DFT results

Ca2Ir5Si4 [Fmmm] by DFT (r2SCAN) → average atomic basin volume of calcium from Bader analysis 13.3 Å^3, average atomic basin volume of iridium from Bader analysis 23.8 Å^3, average atomic basin volume of silicon from Bader analysis 11.2 Å^3
SnGa$_{2}$Se$_{4}$ [#66] by r2SCAN+rVV10 → shortest Ga–Se distance 2.40 Å, shortest Sn–Se distance 3.15 Å